Calculated properties

compound  space group  theory  result
La6CoAu2N  P21/c  r²SCAN  DOS at the Fermi level (SOC included) 0.91 per eV per atom
Mg7In4Sn  P-3m1  r²SCAN  DOS at the Fermi level (SOC included) 0.39 per eV per atom
CaSc4Pt5  P4/mmm  r²SCAN  DOS at the Fermi level (SOC included) 0.49 per eV per atom; E_coh with spin-orbit coupling 5.61 eV per atom
La2NSnY  P4/mmm, no. 123  r²SCAN+rVV10  DOS at the Fermi level (SOC included) 0.67 per eV per atom
Au4Ba3Si4  C2/m, no. 12  r²SCAN  DOS at the Fermi level (SOC included) 0.49 per eV per atom
IrNi2Si  Fmmm, no. 69  r²SCAN  DOS at the Fermi level (SOC included) 0.60 per eV per atom; E_coh with spin-orbit coupling 5.46 eV per atom
TiIrCu  Cmcm  r²SCAN  DOS at the Fermi level (SOC included) 0.68 per eV per atom; E_coh with spin-orbit coupling 5.51 eV per atom
BaLaPt2  R-3m, no. 166  r²SCAN  DOS at the Fermi level (SOC included) 0.52 per eV per atom
AlSbTi6  Amm2, no. 38  r²SCAN  DOS at the Fermi level (SOC included) 0.50 per eV per atom
LaAgAuIn  F-43m  r²SCAN  DOS at the Fermi level (SOC included) 0.39 per eV per atom
Ba2GeSe5Sn  Cmc2_1, no. 36  r²SCAN+rVV10  DOS at the Fermi level (SOC included) 0.25 per eV per atom
Al3MgPt4  Pmma, no. 51  r²SCAN  DOS at the Fermi level (SOC included) 0.25 per eV per atom; E_coh with spin-orbit coupling 5.10 eV per atom
Nb5RuTa4  P4/mmm, no. 123  r²SCAN  DOS at the Fermi level (SOC included) 1.02 per eV per atom; E_coh with spin-orbit coupling 6.88 eV per atom
Au2GaInLa  P4/nmm, no. 129  r²SCAN  DOS at the Fermi level (SOC included) 0.54 per eV per atom
PSb2Sn4  R-3m, no. 166  r²SCAN+rVV10  DOS at the Fermi level (SOC included) 0.31 per eV per atom
Ni6Sn6Y  Immm, no. 71  r²SCAN  DOS at the Fermi level (SOC included) 0.38 per eV per atom
Al4AuBa2Si3  P-4m2, no. 115  r²SCAN  DOS at the Fermi level (SOC included) 0.25 per eV per atom
Au5BiZn  P4/mmm, no. 123  r²SCAN  DOS at the Fermi level (SOC included) 0.27 per eV per atom
PtSc2Zn  Fm-3m, no. 225  r²SCAN  DOS at the Fermi level (SOC included) 0.47 per eV per atom; E_coh with spin-orbit coupling 4.55 eV per atom
BiNiSe  P3m1, no. 156  r²SCAN+rVV10  DOS at the Fermi level (SOC included) 0.44 per eV per atom
AgHf4N3  R-3m, no. 166  r²SCAN  DOS at the Fermi level (SOC included) 0.22 per eV per atom
Al4Fe3Ir  Pmmm, no. 47  r²SCAN  DOS at the Fermi level (SOC included) 0.53 per eV per atom; E_coh with spin-orbit coupling 4.71 eV per atom
Ge2IrNi9  P4/mmm, no. 123  r²SCAN  DOS at the Fermi level (SOC included) 0.90 per eV per atom
Ca6PtSb2  P-62m, no. 189  r²SCAN+rVV10  DOS at the Fermi level (SOC included) 0.47 per eV per atom